With r2SCAN+rVV10 on rescaled rev-vdW-DF2 geometries, we obtain for one H_Si substitutional defect at 0.3 Å depth under the C49-TiSi2(021) surface with Si termination (axes a < c < b, H sits at the side of the vacancy, whose formation is included) (remark: the same calculation in rev-vdW-DF2 missed its lab check on pure metals; the real surface would probably be partly covered by its own adatoms) a substitution energy of H for Si, H from gaseous ½ H2, Si returned to solid Si of 0.35 eV and a ΔE_seg (this site minus the equivalent site at 5.1 Å depth) of -1.53 eV.